Computed values

With PBE0@PBE, we obtain for orthorhombic KLaHf2O6 (#25) a computed band gap of 6.26 eV. Calculations on SnTiSe3Te (P21/m) with r²SCAN+rVV10 yield a density of states within about 0.4 eV of the Fermi level of 0.336 states/eV per atom.